First-principles data

With DFT-r2SCAN, we obtain for La$_{2}$Fe$_{3}$CoGe$_{4}$ (C222, no. 21) a ρ of 7.27 g/cc, a signed distance to the hull of all other phases (positive above) of 65 meV atom⁻¹ and a total density of states (TDOS) at E$_{F}$ of 0.42 per eV per atom.
Calculations on Cr$_{5}$AlC$_{4}$ (P6$_{3}$/mmc, no. 194) with DFT-PBEsol yield a ρ of 5.92 g/cc, a signed distance to the hull of all other phases (positive above) of 141 meV atom⁻¹ and a total density of states (TDOS) at E$_{F}$ of 0.92 per eV per atom.
Calculations on MnAl3N4 (Cm) with DFT-r2SCAN yield a ρ of 3.70 g/cc, a cohesive energy of the solid of 5.40 eV/atom and a total density of states (TDOS) at E$_{F}$ of 0.172 per eV per atom.
Calculations on Mg3VN2Se2 (Pc) with r2SCAN+rVV10 yield a ρ of 3.97 g/cc, a signed distance to the hull of all other phases (positive above) of 73 meV atom⁻¹ and a cohesive energy of the solid of 4.46 eV/atom.
Calculations on Ca$_{2}$Nd$_{2}$Cu$_{3}$O$_{8}$ (I4/mmm, no. 139) with r2SCANh yield a ρ of 6.26 g/cc.
Calculations on GaMoTe$_{2}$ (P-1, no. 2) with r2SCAN+rVV10 yield a ρ of 7.08 g/cc, a signed distance to the hull of all other phases (positive above) of 240 meV atom⁻¹, a cohesive energy of the solid of 3.61 eV/atom and a total density of states (TDOS) at E$_{F}$ of 0.27 per eV per atom.
Calculations on BiInNbTe$_{5}$ (P3, no. 143) with r2SCAN+rVV10 yield a ρ of 6.46 g/cc, a signed distance to the hull of all other phases (positive above) of 109 meV atom⁻¹, a cohesive energy of the solid of 3.37 eV/atom and a total density of states (TDOS) at E$_{F}$ of 0.27 per eV per atom.
With r2SCAN+rVV10, we obtain for Rh2Al2Bi (P-3m1) a ρ of 8.84 g/cc, a signed distance to the hull of all other phases (positive above) of 500 meV atom⁻¹, a cohesive energy of the solid of 4.76 eV/atom and a total density of states (TDOS) at E$_{F}$ of 0.21 per eV per atom.